Task: estimate the r2SCAN+SOC result for Al on the Si site in Rh2Si (Pnma, orthorhombic) (1 in every 8 substituted) (remark: doubtful: it includes the strain energy of another functional's geometry).
Answer: substitution energy 0.15 eV

Task: estimate the r²SCAN result for Al on the Ni site in Ni2PdPtSi2 (P4mm, tetragonal) (1 in every 8 substituted).
Answer: substitution energy 1.88 eV